{"formula": "ordered CdS0.25Te0.75", "sg": "Pmm2", "xc": "r2SCAN", "ΘD (elastic) [K]": 172.2}
{"formula": "BaSrNb2O6", "sg": "Fm-3m", "xc": "LDA", "ΘD (elastic) [K]": 544.8}
{"formula": "InGaAlAs3", "sg": "P3m1", "xc": "r2SCAN", "ΘD (elastic) [K]": 319.0}
{"formula": "ordered Sc0.5In0.25Al0.25N", "sg": "R-3m", "xc": "PBEsol", "ΘD (elastic) [K]": 708.0}